DFT results

| Compound | Symmetry | System | Theory | Remark | ⁷³Ge principal hyperfine coupling constant of smallest magnitude [MHz] | Intermediate-magnitude principal value of the ⁷³Ge hyperfine tensor [MHz] | ⁷³Ge A-tensor eigenvalue of largest magnitude [MHz] |
|---|---|---|---|---|---|---|---|
| bixbyite In2O3 | Ia-3 | Ge on In's site next to Mg on In's site, charge +1, spin 1/2, on the In site with 6 O at a mean 2.18 Å and the In site with 6 O at a mean 2.19 Å, about C1 symmetry, nucleus: Ge with 6 O at 1.91 to 1.98 Å, part of the defect, 5.12 Å from the atom with the most spin | HSE | a lower, rearranged state exists; the isotropic part lacks core polarization | 0.17 | 0.23 | 0.25 |